Simulation summary

K$_2$GaH$_5$ in P4/mmm, No. 123 / HSE06 hybrid DFT / calculated direct band gap: 2.526 eV / hole effective mass (harmonic mean over directions): 0.733 m₀
Ca$_3$Nb$_2$O$_8$ in R-3m, No. 166 / DFT (PBEsol) / calculated direct band gap: 4.191 eV